DFT results

hexafluorobutadiene adsorbed on fluorinated monoclinic HfO2(-111), with 18.3 F per nm², coverage 0.76 per nm², intact | RPBE-D3//r2SCAN+rVV10 (remark: not checked against measurements; the surface is metastable, as it has a lower form) | adsorption energy (negative if bound): -0.20 eV
SiMe3Cl adsorbed on bare Cu(111), coverage 1.14 per nm², intact | r2SCAN+rVV10 (remark: this method missed its lab check) | adsorption energy (negative if bound): -0.57 eV